Calculated properties

DFT (r2SCAN) run on Pt₂Co₃Cu₃ (space group C222) (remark: doubtful: the cell and its end members may not have kept one structure) finished: ΔE_mix vs. I4/mmm PtCu₃ and I4/mmm PtCo₃ = 88.38 meV per atom